{"compound": "Y7ScO12", "space_group": "C2/c", "system": "(001) surface, outermost layer Y, subsurface Y2O6, from the bulk band edges", "method": "hybrid DFT (HSE06)", "ionization energy [eV]": 5.6}
{"compound": "Cu2ZnSiTe3S", "space_group": "Cm", "system": "(11-1) surface, outermost layer Cu, subsurface Te, from the bulk band edges", "method": "DFT (r2SCAN)", "ionization energy [eV]": 5.1}
{"compound": "Sr2YSbO6", "space_group": "P21/c", "system": "(10-1) surface, outermost layer O, subsurface O and O, from the bulk band edges", "method": "hybrid DFT (HSE06)", "ionization energy [eV]": 7.1}
{"compound": "MgAl4O7", "space_group": "C2/c", "system": "(100) surface, outermost layer O, subsurface Al, from the bulk band edges", "method": "DFT (r2SCAN)", "ionization energy [eV]": 7.9}
{"compound": "Sr2RhSbO6", "space_group": "P21/c", "system": "(10-1) surface, outermost layer 2 O, subsurface O, from the bulk band edges", "method": "hybrid DFT (HSE06)", "ionization energy [eV]": 5.9}
{"compound": "Cs2Al2As2O7", "space_group": "Imm2", "system": "(010) surface, outermost layer a half-occupied layer of Cs2O, subsurface AlO, from the bulk band edges", "method": "DFT (r2SCAN)", "ionization energy [eV]": 4.5}
{"compound": "MgSe (magnesium selenide)", "space_group": "R3m", "system": "(10-14) surface, outermost layer Se, subsurface Mg, from the bulk band edges", "method": "r2SCAN+rVV10", "ionization energy [eV]": 6.2}
{"compound": "Al2SnS4", "space_group": "Cccm", "system": "(010) surface, outermost layer a half-occupied layer of Sn, subsurface S, from the bulk band edges", "method": "DFT (r2SCAN)", "ionization energy [eV]": 5.5}
{"compound": "Cs3(B12H12)Br", "space_group": "R-3m", "system": "(10-11) surface, outermost layer a half-occupied layer of Cs2Br, subsurface H, from the bulk band edges", "method": "hybrid DFT (HSE06)", "ionization energy [eV]": 6.2}
{"compound": "NaNd3GeS7", "space_group": "P63", "system": "(11-20) surface, outermost layer a half-occupied layer of Na2Ge2S2, subsurface 2 S, from the bulk band edges", "method": "DFT (r2SCAN)", "remark": "4f levels left out", "ionization energy [eV]": 5.4}
{"compound": "Ag2PtF6", "space_group": "R-3", "system": "(0001) surface, outermost layer 3 F, subsurface Ag, from the bulk band edges", "method": "r2SCAN+rVV10", "ionization energy [eV]": 7.6}
{"compound": "BaSr3O4", "space_group": "Pm-3m", "system": "(210) surface, outermost layer SrO (out of BaSrO2), subsurface Sr2O2, from the bulk band edges", "method": "DFT (r2SCAN)", "ionization energy [eV]": 3.5}
{"compound": "BaMg2Sb2", "space_group": "I4/mmm", "system": "(001) surface, ending in half a plane of Ba over Sb, from the bulk band edges", "method": "r2SCAN+rVV10", "ionization energy [eV]": 2.1}
{"compound": "Pd(AsF6)2", "space_group": "P-1", "system": "(001) surface, outermost layer F, subsurface F, F and As, from the bulk band edges", "method": "r2SCAN+rVV10", "ionization energy [eV]": 10.0}
{"compound": "Sr3LaRhO6", "space_group": "R-3c", "system": "(11-20) surface, ending in 2 Sr over 2 O, from the bulk band edges", "method": "hybrid DFT (HSE06)", "ionization energy [eV]": 3.7}
{"compound": "Ca3Si2O7", "space_group": "P21/c", "system": "(001) surface, ending in O over Ca and SiO2, from the bulk band edges", "method": "DFT (r2SCAN)", "ionization energy [eV]": 6.2}
{"compound": "Sr3Cu2Sc2O5S2", "space_group": "I4/mmm", "system": "(101) surface, outermost layer ScO, subsurface O, from the bulk band edges", "method": "DFT (r2SCAN)", "ionization energy [eV]": 3.9}
{"compound": "MgIn2O4 (magnesium indium oxide)", "space_group": "P4122", "system": "(210) surface, outermost layer a half-occupied layer of Mg2O4, subsurface MgIn3O4, from the bulk band edges", "method": "DFT (r2SCAN)", "ionization energy [eV]": 6.7}
{"compound": "tetragonal lanthanum oxychloride", "space_group": "P4/nmm", "system": "(103) surface, outermost layer Cl, subsurface LaO, from the bulk band edges", "method": "hybrid DFT (HSE06)", "ionization energy [eV]": 7.0}
{"compound": "AgAuP3", "space_group": "C2/m", "system": "(111) surface, outermost layer a half-occupied layer of Ag, subsurface P, from the bulk band edges", "method": "hybrid DFT (HSE06)", "ionization energy [eV]": 5.1}
{"compound": "WO(P2O7)", "space_group": "C2/m", "system": "(201) surface, outermost layer O, subsurface 2 O, P (out of OP), a half-occupied layer of W, O (out of OP), 2 O and O, from the bulk band edges", "method": "hybrid DFT (HSE06)", "ionization energy [eV]": 8.6}
{"compound": "Be2(BO3)F", "space_group": "R-3c", "system": "(10-110) surface, ending in half a plane of F over O, from the bulk band edges", "method": "DFT (r2SCAN)", "ionization energy [eV]": 9.3}
{"compound": "RbSb2", "space_group": "C2/m", "system": "(001) surface, outermost layer Sb, subsurface Rb, from the bulk band edges", "method": "r2SCAN+rVV10", "ionization energy [eV]": 3.4}
{"compound": "Ca2Sb2O7 (calcium pyroantimonate)", "space_group": "Imma", "system": "(110) surface, outermost layer a half-occupied layer of O, subsurface O and 2 O, from the bulk band edges", "method": "DFT (r2SCAN)", "ionization energy [eV]": 7.2}